Computed values

LDA (VWN) run on Sc₂Ge₂Se₃S₂ (P3̄m1) finished: direction-averaged hole mass mh (harmonic mean) = 0.714 mₑ
PBE+D3(BJ) run on HfTi₃N₄Cl₄ (Cmm2), two-dimensional crystal, 1-layer finished: calculated min. direct gap = 0.821 eV
GGA-PBEsol run on potassium pentafluoroaluminate (P4/mmm), neutral Va_K defect, 32 atoms per supercell, pure elements as reference finished: formation energy E_f = 6.6 eV
r²SCAN run on rock-salt AlAs (Fm-3m), (001) surface, 15.9 Å film (remark: doubtful: it includes the strain energy of another functional's geometry) finished: surface energy = 0.5 J m-2
HSE06@PBE run on LiBeAs (lithium beryllium arsenide), (100) thin film, ca. 9 Å thick, in the ordered crystal's own setting finished: calculated min. direct gap = 2.030 eV
GGA-PBE run on nickel arsenide, (112̄0) thin film, ~7 Å thick, outermost Ni replaced by Fe finished: workfunction = 4.9 eV
r²SCAN run on Ga3Al4P7 (R3m), Pb substituting for Ga (site 3 of 3), 1 in 9 (remark: doubtful) finished: net spin magnetisation per cell = 0.250 μ_B, maximum spin magnetic moment on a single atom = 0.027 μ_B
GGA-PBEsol run on FeNiB (iron nickel boride) (Ima2) finished: lattice parameter along the a axis = 4.188 Å, b-axis length = 4.986 Å, c-axis lattice parameter = 4.955 Å, density = 8.047 g/cm³, ⟨dNN⟩ = 2.112 Å, smallest interatomic separation = 2.094 Å
revPBE run on Co-Fe compound CoFe (Cmme) finished: calculated energy band gap = 0.0 eV; vs experimental value: CoFe (phase not stated): band gap 0 eV (metallic, no gap)
GGA-PBEsol run on ZnZrO3 (R3c), neutral Zr-on-Zn antisite, 40-atom cell finished: calculated maximum bandgap in the neighbourhood of the Fermi energy = 3.692 eV, calculated energy separation between the highest filled and lowest empty states = 0.056 eV
GGA-PBE run on AlVO4 (I-4m2), (100) surface, 3.7 Å film finished: surface energy = 0.2 J m-2
GGA-PBEsol run on Pb4S3Se (R-3m) finished: calculated energy band gap = 0.2 eV